Calculated properties

TaVSe₅ [Pm, No. 6]; DFT (PBE); formation energy per atom -0.44 eV per atom
cobalt monoaluminide [Cm, No. 8], (010) plane strained biaxially by +2%, remaining dimensions unchanged; DFT (PBEsol); mean NN distance 2.459 angstrom; shortest Co–neighbor distance in the first coordination shell 2.439 angstrom; maximum distance from Co to its first-shell neighbors 2.926 angstrom
MgHg [R-3m]; r2SCAN+rVV10; calculated band gap Eg 0.00 eV [observed: MgHg (B2, CsCl type, Pm-3m): band gap = 0 eV (a metal, no gap)]
GeScSbTe₄, 2D sheet; HSE06 hybrid DFT; calculated minimum direct energy gap 1.064 eV
MoSTe [R3m, No. 160], at 2 gigapascals; DFT-LDA; calculated minimum direct energy gap 1.568 eV
CaFe2Se4 [I41/amd]; DFT (PBE); calculated band gap Eg 0.00 eV
Al₅P₂As₃ [I4̄m2, No. 119], +1% [100] uniaxial strain; DFT (PBEsol); total (electronic + ionic) dielectric constant 11.2
MgFeF₄ [Cmmm, No. 65]; DFT (PBE); density ρ 3.620 g/cc; mean NN distance 2.022 angstrom; lattice constant a 6.766 angstrom; cell length b 6.871 angstrom; unit cell dimension c 3.082 angstrom; average nearest-neighbor distance at the 6-coordinate Fe site 2.095 angstrom